Simulation summary

Formula & Symmetry & Case & Method & Remark & Result & experimental value \\
\hline
BeCuAs & R-3m & - & PBEsol & - & lowest optical phonon at the zone centre (negative if imaginary) 35.90 cm⁻¹ & - \\
MoTiSi & Ima2 & - & TM & - & density of states within about 0.2 eV of the Fermi level 0.680 states/eV per atom & - \\
BiAlSr$_{2}$O$_{6}$ & I4/m & - & PBEsol & - & lowest optical phonon at the zone centre (negative if imaginary) -49.62 cm⁻¹ & - \\
InAl2N3 & P3m1 & +2.25% biaxial strain in the (10-10) plane & PET-OMat-S (machine-learned potential) & - & energy relative to the unstrained cell 12.41 meV/atom; mean in-plane stress, positive in tension 7.042 GPa & - \\
AlAg$_{2}$LaMg & I$\bar{4}$m2 & - & PBEsol & - & density of states within about 0.2 eV of the Fermi level 0.798 states/eV per atom & - \\
In$_{8}$PdNi$_{3}$ & Pm$\bar{3}$m & - & HSE06 & - & formation energy -0.29 eV per atom & - \\
InTlCaBr$_{3}$Cl & Cm & - & GW (G0W0@HSE06) & - & calculated band gap 4.72 eV & - \\
La$_{3}$MgO & Pm$\bar{3}$m & - & PBEsol & - & volume 25.7 Å³ per atom & - \\
Sc6Sb2PS3 & C2/m & - & PBEsol & - & density of states within about 0.4 eV of the Fermi level 0.416 states/eV per atom; highest zone-centre vibration of the computed cell 319.6 cm⁻¹ & - \\
Cu$_{7}$Rh & P4/mmm & - & N12 & - & density of states within about 0.2 eV of the Fermi level 0.402 states/eV per atom & - \\
Pt$_{3}$HfS$_{3}$Se$_{5}$ & Pm & - & HSE06+D3(BJ) & - & calculated smallest direct gap 0.896 eV; hole mass (harmonic mean over directions) 0.564 m_e & - \\
delafossite CuYO$_{2}$ & R$\bar{3}$m & - & PBEsol & - & volume 15.1 Å³ per atom & - \\
VSe & P63/mmc & +2% uniaxial strain along [0001] & MACE-MPA-0 (machine-learned potential) & not the ground state & energy relative to the unstrained cell 1.237 meV/atom; uniaxial stress, positive in tension 1.133 GPa & - \\
ordered ZrS$_{0.5}$Se$_{0.5}$Te & P3m1 & at 1 GPa & rVV10 & - & density of states within about 0.2 eV of the Fermi level 0.249 states/eV per atom & - \\
MgZnCd2Se4 & Cm & - & r2SCAN & - & mean electronic relative permittivity 5.812; long-wavelength refractive index (mean over directions) 2.411 & - \\
rock-salt boron arsenide & - & - & LDA & - & formation energy 0.83 eV per atom & - \\
WZrSi & Fmmm & - & HSE06 & - & calculated band gap 0.00 eV & - \\
InSc$_{4}$SiC$_{2}$ & P$\bar{6}$m2 & on the lattice of Sc4InGeC2 & r²SCAN+SOC & - & density of states within about 0.2 eV of the Fermi level 0.371 states/eV per atom & - \\
Zn$_{2}$LaBaSi$_{2}$ & P$\bar{3}$m1 & -1% biaxial strain in the (0001) plane & HSE06 & - & density of states within about 0.2 eV of the Fermi level 0.454 states/eV per atom; energy relative to the unstrained cell 2.260 meV/atom; mean in-plane stress, positive in tension -1.554 GPa & - \\
ordered Ge$_{0.5}$Si$_{2.5}$C & Pmm2 & +3.6% uniaxial strain along [100], other dimensions held & PBEsol & - & lowest optical phonon at the zone centre (negative if imaginary) 97.23 cm⁻¹ & - \\
LuO$_{2}$ & C2/m & - & PBEsol & - & mean distance from the Lu site to its 8 nearest neighbours 2.362 Å & - \\
ZrMg$_{6}$O$_{8}$ & Fm$\bar{3}$m & - & r²SCAN+D3(BJ) & without LO-TO splitting & highest zone-center phonon 694 cm⁻¹ & - \\
In3GaAl2P2As4 & P1 & - & LDA & - & electron effective mass 0.06 electron masses & - \\
AlB2-type hafnium diboride & P6/mmm & - & r2SCAN & - & density 11.21 g/cm³; mean distance to the nearest neighbour 2.044 Å; lattice constant a 3.136 Å; lattice constant c 3.480 Å; mean distance from Hf to its 12 nearest neighbours 2.511 Å & density 11.2 g/cm³ (AlB2 type, X-ray density), a = 3.142, c = 3.477 Å (AlB2 type) \\